* MnRhPdPt (No. 47): DFT-r2SCAN unscreened plasma frequency 5.44 eV, Fermi-surface rms average of vF 4.46 ×10⁵ m/s, product of electrical resistivity ρ and carrier mean free path λ 7.97 ×10⁻¹⁶ Ω m², lowest free-carrier plasma energy 5.25 eV, Drude plasma energy (maximum over directions) 5.68 eV, ρλ along the most favorable axis 7.66 ×10⁻¹⁶ Ω m²
* La₂Mg₁₆Sn (No. 160): DFT-r2SCAN unscreened plasma frequency 2.73 eV, Fermi-surface rms average of vF 4.67 ×10⁵ m/s, product of electrical resistivity ρ and carrier mean free path λ 32.9 ×10⁻¹⁶ Ω m², lowest free-carrier plasma energy 2.67 eV, Drude plasma energy (maximum over directions) 2.83 eV, ρλ along the most favorable axis 30.3 ×10⁻¹⁶ Ω m²
* MgPd₁₄Cu (No. 38): DFT-r2SCAN unscreened plasma frequency 4.71 eV, Fermi-surface rms average of vF 3.52 ×10⁵ m/s, product of electrical resistivity ρ and carrier mean free path λ 9.64 ×10⁻¹⁶ Ω m², lowest free-carrier plasma energy 3.95 eV, Drude plasma energy (maximum over directions) 5.23 eV, ρλ along the most favorable axis 7.92 ×10⁻¹⁶ Ω m²
* BaAg₈Te₆ (No. 148): r²SCAN+rVV10 unscreened plasma frequency 2.25 eV, Fermi-surface rms average of vF 2.99 ×10⁵ m/s, product of electrical resistivity ρ and carrier mean free path λ 32.4 ×10⁻¹⁶ Ω m², lowest free-carrier plasma energy 0.90 eV, Drude plasma energy (maximum over directions) 2.68 eV, ρλ along the most favorable axis 23.2 ×10⁻¹⁶ Ω m²
* Rb₆SnF₁₂ (No. 148): DFT-r2SCAN unscreened plasma frequency 0.16 eV, Fermi-surface rms average of vF 0.14 ×10⁵ m/s, product of electrical resistivity ρ and carrier mean free path λ 283 ×10⁻¹⁶ Ω m², lowest free-carrier plasma energy 0.14 eV, Drude plasma energy (maximum over directions) 0.18 eV, ρλ along the most favorable axis 258 ×10⁻¹⁶ Ω m²
* NiMn₄O₈ (No. 12): r²SCAN+U unscreened plasma frequency 1.91 eV, Fermi-surface rms average of vF 2.17 ×10⁵ m/s, product of electrical resistivity ρ and carrier mean free path λ 34.7 ×10⁻¹⁶ Ω m², lowest free-carrier plasma energy 1.51 eV, Drude plasma energy (maximum over directions) 2.42 eV, ρλ along the most favorable axis 22.4 ×10⁻¹⁶ Ω m²
* Ba₂Pt₄AgBi₃ (No. 115): r²SCAN+rVV10 unscreened plasma frequency 3.91 eV, Fermi-surface rms average of vF 5.66 ×10⁵ m/s, product of electrical resistivity ρ and carrier mean free path λ 19.0 ×10⁻¹⁶ Ω m², lowest free-carrier plasma energy 3.10 eV, Drude plasma energy (maximum over directions) 4.26 eV, ρλ along the most favorable axis 16.2 ×10⁻¹⁶ Ω m²
* YRh₂Ga₃ (No. 63): DFT-r2SCAN unscreened plasma frequency 4.19 eV, Fermi-surface rms average of vF 5.60 ×10⁵ m/s, product of electrical resistivity ρ and carrier mean free path λ 16.5 ×10⁻¹⁶ Ω m², lowest free-carrier plasma energy 3.60 eV, Drude plasma energy (maximum over directions) 4.72 eV, ρλ along the most favorable axis 13.3 ×10⁻¹⁶ Ω m²
* Y₆Cu₈P₈O₃ (No. 21): DFT-r2SCAN unscreened plasma frequency 2.00 eV, Fermi-surface rms average of vF 3.60 ×10⁵ m/s, product of electrical resistivity ρ and carrier mean free path λ 47.1 ×10⁻¹⁶ Ω m², lowest free-carrier plasma energy 1.15 eV, Drude plasma energy (maximum over directions) 2.31 eV, ρλ along the most favorable axis 35.6 ×10⁻¹⁶ Ω m²
* HgAs2 (C2/m): r²SCAN+rVV10 unscreened plasma frequency 2.43 eV, Fermi-surface rms average of vF 7.35 ×10⁵ m/s, product of electrical resistivity ρ and carrier mean free path λ 65.6 ×10⁻¹⁶ Ω m², lowest free-carrier plasma energy 1.86 eV, Drude plasma energy (maximum over directions) 3.25 eV, ρλ along the most favorable axis 39.4 ×10⁻¹⁶ Ω m²
* LaZrSn (I4/mmm): DFT-r2SCAN unscreened plasma frequency 2.57 eV, Fermi-surface rms average of vF 4.16 ×10⁵ m/s, product of electrical resistivity ρ and carrier mean free path λ 32.8 ×10⁻¹⁶ Ω m², lowest free-carrier plasma energy 1.49 eV, Drude plasma energy (maximum over directions) 2.97 eV, ρλ along the most favorable axis 24.6 ×10⁻¹⁶ Ω m²
* Ni2PtAu (P4/mmm): DFT-r2SCAN unscreened plasma frequency 6.05 eV, Fermi-surface rms average of vF 4.50 ×10⁵ m/s, product of electrical resistivity ρ and carrier mean free path λ 8.01 ×10⁻¹⁶ Ω m², lowest free-carrier plasma energy 5.65 eV, Drude plasma energy (maximum over directions) 6.24 eV, ρλ along the most favorable axis 7.02 ×10⁻¹⁶ Ω m²
* CaRhIn₆ (No. 123): DFT-r2SCAN unscreened plasma frequency 5.14 eV, Fermi-surface rms average of vF 8.96 ×10⁵ m/s, product of electrical resistivity ρ and carrier mean free path λ 17.3 ×10⁻¹⁶ Ω m², lowest free-carrier plasma energy 4.97 eV, Drude plasma energy (maximum over directions) 5.23 eV, ρλ along the most favorable axis 16.4 ×10⁻¹⁶ Ω m²
* Sc₂Ni₃CuSi₄ (No. 115): DFT-r2SCAN unscreened plasma frequency 5.23 eV, Fermi-surface rms average of vF 6.11 ×10⁵ m/s, product of electrical resistivity ρ and carrier mean free path λ 11.2 ×10⁻¹⁶ Ω m², lowest free-carrier plasma energy 4.59 eV, Drude plasma energy (maximum over directions) 5.52 eV, ρλ along the most favorable axis 10.1 ×10⁻¹⁶ Ω m²
* Ni5Rh6Ir (Cmmm): DFT-r2SCAN unscreened plasma frequency 4.80 eV, Fermi-surface rms average of vF 3.16 ×10⁵ m/s, product of electrical resistivity ρ and carrier mean free path λ 7.49 ×10⁻¹⁶ Ω m², lowest free-carrier plasma energy 4.52 eV, Drude plasma energy (maximum over directions) 5.06 eV, ρλ along the most favorable axis 6.83 ×10⁻¹⁶ Ω m²
* PdPt₇Si₂ (No. 139): DFT-r2SCAN unscreened plasma frequency 4.98 eV, Fermi-surface rms average of vF 5.44 ×10⁵ m/s, product of electrical resistivity ρ and carrier mean free path λ 12.1 ×10⁻¹⁶ Ω m², lowest free-carrier plasma energy 3.67 eV, Drude plasma energy (maximum over directions) 5.52 eV, ρλ along the most favorable axis 10.1 ×10⁻¹⁶ Ω m²
* CuAl₂S₄ (No. 121): DFT-r2SCAN unscreened plasma frequency 1.70 eV, Fermi-surface rms average of vF 2.30 ×10⁵ m/s, product of electrical resistivity ρ and carrier mean free path λ 42.2 ×10⁻¹⁶ Ω m², lowest free-carrier plasma energy 1.03 eV, Drude plasma energy (maximum over directions) 1.95 eV, ρλ along the most favorable axis 33.6 ×10⁻¹⁶ Ω m²
* Pd₃InP (No. 1): DFT-r2SCAN unscreened plasma frequency 3.10 eV, Fermi-surface rms average of vF 4.99 ×10⁵ m/s, product of electrical resistivity ρ and carrier mean free path λ 27.6 ×10⁻¹⁶ Ω m², lowest free-carrier plasma energy 2.67 eV, Drude plasma energy (maximum over directions) 3.63 eV, ρλ along the most favorable axis 21.0 ×10⁻¹⁶ Ω m²
* MgAgGa (No. 189): DFT-r2SCAN unscreened plasma frequency 5.61 eV, Fermi-surface rms average of vF 8.68 ×10⁵ m/s, product of electrical resistivity ρ and carrier mean free path λ 15.0 ×10⁻¹⁶ Ω m², lowest free-carrier plasma energy 5.21 eV, Drude plasma energy (maximum over directions) 6.33 eV, ρλ along the most favorable axis 11.7 ×10⁻¹⁶ Ω m²
* ScZrCo (Cm): DFT-r2SCAN unscreened plasma frequency 2.08 eV, Fermi-surface rms average of vF 1.88 ×10⁵ m/s, product of electrical resistivity ρ and carrier mean free path λ 23.5 ×10⁻¹⁶ Ω m², lowest free-carrier plasma energy 1.79 eV, Drude plasma energy (maximum over directions) 2.29 eV, ρλ along the most favorable axis 18.3 ×10⁻¹⁶ Ω m²
* La₂MgSn (No. 225): DFT-r2SCAN unscreened plasma frequency 3.32 eV, Fermi-surface rms average of vF 4.49 ×10⁵ m/s, product of electrical resistivity ρ and carrier mean free path λ 22.9 ×10⁻¹⁶ Ω m²
* AgZn₂Al (No. 47): DFT-r2SCAN unscreened plasma frequency 7.56 eV, Fermi-surface rms average of vF 11.5 ×10⁵ m/s, product of electrical resistivity ρ and carrier mean free path λ 10.6 ×10⁻¹⁶ Ω m², lowest free-carrier plasma energy 6.64 eV, Drude plasma energy (maximum over directions) 8.13 eV, ρλ along the most favorable axis 9.31 ×10⁻¹⁶ Ω m²
* SrPtGa3 (I4mm): DFT-r2SCAN unscreened plasma frequency 5.66 eV, Fermi-surface rms average of vF 7.85 ×10⁵ m/s, product of electrical resistivity ρ and carrier mean free path λ 12.7 ×10⁻¹⁶ Ω m², lowest free-carrier plasma energy 5.05 eV, Drude plasma energy (maximum over directions) 5.94 eV, ρλ along the most favorable axis 11.2 ×10⁻¹⁶ Ω m²
* Y₄NiCu₃ (No. 6): DFT-r2SCAN unscreened plasma frequency 2.80 eV, Fermi-surface rms average of vF 3.33 ×10⁵ m/s, product of electrical resistivity ρ and carrier mean free path λ 22.9 ×10⁻¹⁶ Ω m², lowest free-carrier plasma energy 2.68 eV, Drude plasma energy (maximum over directions) 2.87 eV, ρλ along the most favorable axis 21.1 ×10⁻¹⁶ Ω m²
* Zr₉S₂ (No. 141): DFT-r2SCAN unscreened plasma frequency 1.27 eV, Fermi-surface rms average of vF 1.19 ×10⁵ m/s, product of electrical resistivity ρ and carrier mean free path λ 39.3 ×10⁻¹⁶ Ω m², lowest free-carrier plasma energy 1.25 eV, Drude plasma energy (maximum over directions) 1.31 eV, ρλ along the most favorable axis 37.3 ×10⁻¹⁶ Ω m²
* YRh4CuGa2 (P4/mmm): DFT-r2SCAN unscreened plasma frequency 3.74 eV, Fermi-surface rms average of vF 4.45 ×10⁵ m/s, product of electrical resistivity ρ and carrier mean free path λ 16.8 ×10⁻¹⁶ Ω m², lowest free-carrier plasma energy 3.23 eV, Drude plasma energy (maximum over directions) 3.97 eV, ρλ along the most favorable axis 15.4 ×10⁻¹⁶ Ω m²
* CaY₂Pt₃ (No. 123): DFT-r2SCAN unscreened plasma frequency 6.16 eV, Fermi-surface rms average of vF 8.18 ×10⁵ m/s, product of electrical resistivity ρ and carrier mean free path λ 11.1 ×10⁻¹⁶ Ω m², lowest free-carrier plasma energy 6.14 eV, Drude plasma energy (maximum over directions) 6.19 eV, ρλ along the most favorable axis 10.8 ×10⁻¹⁶ Ω m²
* BaCaRu₂Si₂ (No. 99): DFT-r2SCAN unscreened plasma frequency 2.38 eV, Fermi-surface rms average of vF 3.19 ×10⁵ m/s, product of electrical resistivity ρ and carrier mean free path λ 29.1 ×10⁻¹⁶ Ω m², lowest free-carrier plasma energy 2.37 eV, Drude plasma energy (maximum over directions) 2.39 eV, ρλ along the most favorable axis 27.5 ×10⁻¹⁶ Ω m²
* Mg₃AuBi (No. 11): DFT-r2SCAN unscreened plasma frequency 4.25 eV, Fermi-surface rms average of vF 7.23 ×10⁵ m/s, product of electrical resistivity ρ and carrier mean free path λ 20.8 ×10⁻¹⁶ Ω m², lowest free-carrier plasma energy 3.60 eV, Drude plasma energy (maximum over directions) 4.76 eV, ρλ along the most favorable axis 16.6 ×10⁻¹⁶ Ω m²
* Y3Cu4Ga2 (C2/m): DFT-r2SCAN unscreened plasma frequency 3.84 eV, Fermi-surface rms average of vF 3.94 ×10⁵ m/s, product of electrical resistivity ρ and carrier mean free path λ 14.6 ×10⁻¹⁶ Ω m², lowest free-carrier plasma energy 3.19 eV, Drude plasma energy (maximum over directions) 4.64 eV, ρλ along the most favorable axis 10.7 ×10⁻¹⁶ Ω m²
* SrAuSb (No. 187): r²SCAN+rVV10 unscreened plasma frequency 2.23 eV, Fermi-surface rms average of vF 4.85 ×10⁵ m/s, product of electrical resistivity ρ and carrier mean free path λ 58.4 ×10⁻¹⁶ Ω m², lowest free-carrier plasma energy 1.65 eV, Drude plasma energy (maximum over directions) 2.47 eV, ρλ along the most favorable axis 55.6 ×10⁻¹⁶ Ω m²
* BaIn₂Sn₃ (No. 12): DFT-r2SCAN unscreened plasma frequency 3.88 eV, Fermi-surface rms average of vF 6.42 ×10⁵ m/s, product of electrical resistivity ρ and carrier mean free path λ 22.3 ×10⁻¹⁶ Ω m², lowest free-carrier plasma energy 3.34 eV, Drude plasma energy (maximum over directions) 4.19 eV, ρλ along the most favorable axis 20.2 ×10⁻¹⁶ Ω m²